DFT results

LiSc₂Ag intermetallic in F4̄3m, #216 by r²SCAN -> theoretical density 4.46 g cm⁻³, energy relative to competing phases 226 meV per atom, energy of cohesion 3.05 eV atom⁻¹, DOS(EF) 0.17 per eV per atom
barium tantalum nitride BaTaN₂ in P4/nmm, #129 by r²SCAN -> theoretical density 8.34 g cm⁻³, energy relative to competing phases 151 meV per atom, energy of cohesion 6.07 eV atom⁻¹, DOS(EF) 0.45 per eV per atom
BeSi₇B₅₅As₇ in P1, #1 by r²SCAN+rVV10 -> theoretical density 3.21 g cm⁻³, energy relative to competing phases 34 meV per atom, energy of cohesion 5.93 eV atom⁻¹
Li₂BeGeS₄ in I4̄, #82 by r²SCAN -> theoretical density 2.53 g cm⁻³, energy relative to competing phases -13 meV per atom, energy of cohesion 3.92 eV atom⁻¹
aluminum tantalum nitride AlTaN₂ in P6₃/mmc, #194 by r²SCAN -> theoretical density 10.40 g cm⁻³, energy relative to competing phases 114 meV per atom, energy of cohesion 6.66 eV atom⁻¹
molybdenum silicide Mo₃Si₂ in P4/mbm, #127 by r²SCAN -> theoretical density 8.03 g cm⁻³, energy of cohesion 5.50 eV atom⁻¹, DOS(EF) 0.586 per eV per atom; vs observed: Mo3Si2 (tetragonal, I4/mcm): density 8.08 g/cm³ (theoretical density)
Ag₂Hg₂AsI₃ in P4̄m2, #115 by r²SCAN -> theoretical density 6.36 g cm⁻³, energy relative to competing phases 42 meV per atom, energy of cohesion 1.87 eV atom⁻¹
nickel beryllium germanide Ni₁₁BeGe₄ in I4/mmm, #139 by r²SCAN -> theoretical density 8.99 g cm⁻³, energy relative to competing phases 36 meV per atom, energy of cohesion 4.63 eV atom⁻¹, DOS(EF) 0.40 per eV per atom
TiWIr₂Pt₂Zn₂ in P4̄m2, #115 by r²SCAN -> theoretical density 16.26 g cm⁻³, energy relative to competing phases 122 meV per atom, energy of cohesion 5.69 eV atom⁻¹, DOS(EF) 0.37 per eV per atom
SrBi₃ intermetallic in C2/m, #12 by r²SCAN -> theoretical density 8.35 g cm⁻³, energy relative to competing phases 37 meV per atom, DOS(EF) 0.23 per eV per atom
lanthanum magnesium antimonide LaMg₂Sb₂ in P3̄m1, #164 by r²SCAN+rVV10 -> theoretical density 4.98 g cm⁻³, energy relative to competing phases -1 meV per atom, energy of cohesion 3.55 eV atom⁻¹, DOS(EF) 0.40 per eV per atom
CsMoOBr3F2 in P-1 by rev-vdW-DF2 -> theoretical density 3.95 g cm⁻³, energy relative to competing phases 51 meV per atom
molybdenum silicide MoSi₂ in Cccm, #66 by r²SCAN -> theoretical density 6.32 g cm⁻³, energy relative to competing phases 26 meV per atom, energy of cohesion 5.43 eV atom⁻¹; vs observed: MoSi2 (C11b, I4/mmm): density 6.3 g/cm³
CuAsTe2 in C2/m by r²SCAN+rVV10 -> theoretical density 6.04 g cm⁻³, energy of cohesion 3.02 eV atom⁻¹
Ca₂PtAg intermetallic in Fm3̄m, #225 by r²SCAN+rVV10 -> theoretical density 7.19 g cm⁻³, energy relative to competing phases 30 meV per atom, energy of cohesion 4.04 eV atom⁻¹, DOS(EF) 0.53 per eV per atom
AgGaAl₄ intermetallic in Cmcm, #63 by optB86b-vdW -> theoretical density 4.72 g cm⁻³, energy relative to competing phases 36 meV per atom, DOS(EF) 0.34 per eV per atom
titanium chloride TiCl₂ in P6₃/mmc, #194 by optB86b-vdW -> theoretical density 3.46 g cm⁻³, energy relative to competing phases -51 meV per atom; vs observed: TiCl2 (C6, P-3m1): density 3.13 g/cm³
magnesium beryllium nitride Mg₂BeN₂ in I4/mmm, #139 by r²SCAN -> theoretical density 2.02 g cm⁻³, energy relative to competing phases 101 meV per atom, energy of cohesion 4.33 eV atom⁻¹
CuBe₂BS₄ in I4̄2m, #121 by r²SCAN -> theoretical density 3.21 g cm⁻³, energy relative to competing phases 0 meV per atom, energy of cohesion 4.52 eV atom⁻¹
barium copper scandium oxide Ba₄Cu₂Sc₂O₉ in Fmmm, #69 by r²SCAN+U -> theoretical density 5.54 g cm⁻³, energy relative to competing phases 6 meV per atom
DyZrPb intermetallic in P4/nmm, #129 by r²SCAN -> theoretical density 9.54 g cm⁻³, energy relative to competing phases -13 meV per atom, DOS(EF) 0.57 per eV per atom
VMnCoGa intermetallic in F4̄3m, #216 by r²SCAN -> theoretical density 7.93 g cm⁻³, energy relative to competing phases 121 meV per atom, energy of cohesion 4.06 eV atom⁻¹, DOS(EF) 0.44 per eV per atom
zirconium silicide Zr₂Si in I4/mcm, #140 by GGA-PBEsol -> theoretical density 6.18 g cm⁻³, energy relative to competing phases -39 meV per atom, DOS(EF) 0.51 per eV per atom; vs observed: density 6.04 g/cm³ (Al2Cu type)
NH₄Al₆(C₃H₆ON₅)F₂₀·H₂O in P1, #1 by r²SCAN+rVV10 -> theoretical density 2.57 g cm⁻³, energy relative to competing phases 40 meV per atom, energy of cohesion 4.84 eV atom⁻¹
CuBe3AlO5 in R3m by r²SCAN+U -> theoretical density 4.10 g cm⁻³, energy relative to competing phases 5 meV per atom
cesium yttrium oxide CsYO₂ in R3̄m, #166 by r²SCAN+rVV10 -> theoretical density 5.77 g cm⁻³, energy relative to competing phases -57 meV per atom, energy of cohesion 5.67 eV atom⁻¹
indium tin bromide InSn₂Br₅ in I4/mcm, #140 by r²SCAN+rVV10 -> theoretical density 5.12 g cm⁻³, energy relative to competing phases 0 meV per atom, energy of cohesion 2.94 eV atom⁻¹
ilmenite-type LiTaO₃ by r²SCAN+U -> theoretical density 7.01 g cm⁻³; vs observed: LiTaO3 (trigonal, R3c): density 7.45 g/cm³ (single crystal, 298 K)
NOF₃ in Cc, #9 by r²SCAN+rVV10 -> theoretical density 2.34 g cm⁻³, energy relative to competing phases -134 meV per atom, energy of cohesion 2.64 eV atom⁻¹
lutetium zirconium niobium oxide LuZr₂NbO₈ in C2, #5 by r²SCAN -> theoretical density 6.90 g cm⁻³, energy relative to competing phases 28 meV per atom, energy of cohesion 7.29 eV atom⁻¹
Ba7Bi8O24 in Pm-3m by r²SCAN -> theoretical density 7.75 g cm⁻³, energy relative to competing phases 11 meV per atom, energy of cohesion 4.45 eV atom⁻¹, DOS(EF) 0.12 per eV per atom
chalcopyrite MgSiN₂ by r²SCAN+rVV10 -> theoretical density 3.17 g cm⁻³, energy relative to competing phases 33 meV per atom, energy of cohesion 5.45 eV atom⁻¹; vs observed: MgSiN2 (Pna21): density 3.12 g/cm³ (X-ray density, X-ray powder diffraction)